At the HSE06 level, a C dangling bond (backed by three Si) near the interface of SiO2 on the polar faces of 4H-SiC (0.9 Å into the 4H-SiC from interface 2, the C face, (000-1), of 4H-SiC against SiO2) (remark: one site in one model; one charge is only metastable; this method failed its lab check) shows a position of the +1/0 charge transition level relative to the valence-band maximum of 4H-SiC of -0.10 eV.